Calculations on Cu1 Ge2 Mn1 Y1 (#119) (+1.5% axial strain along [110] at fixed cross-section) with HSE06 yield a calculated band gap of 0.00 eV.
With evGW0@r2SCAN, we obtain for KLaTi2O6 (Imm2) a calculated minimum direct band gap of 3.994 eV.
With MACE-MPA-0 (machine-learned potential), we obtain for L21 TaNi₂Al an atomic volume of 13.3 A^3/atom.
Calculations on Cd4 Hg1 Se1 Te4 (#119) with HSE06 yield a calculated band gap of 1.03 eV.
Calculations on Cd3 Hg1 S3 Te1 (#25) with Stillinger-Weber (force field) yield a minimum optical phonon frequency ω_min at the Γ point (imaginary modes negative) of 55.78 1/cm.
With SevenNet-0 (machine-learned potential), we obtain for Ga2 Li2 S1 Se3 (#5) a Voigt–Reuss–Hill shear modulus of 15.97 GPa, an E_VRH of 41.30 GPa, a Poisson's ratio νH in the Hill approximation of 0.293, an aggregate compressional wave velocity VP of 3.805 km s⁻¹, a polycrystalline transverse sound velocity of 2.058 km s⁻¹ and a Debye temperature (elastic) of 239.6 K.
Calculations on RbNa4AuP2 (R-3m) with r²SCAN yield an electron band mass of 0.54 m0.
Calculations on Rh1 Ti1 Zr1 (#129) with PET-OMat-S (machine-learned potential) yield an incompressibility of 142 GPa.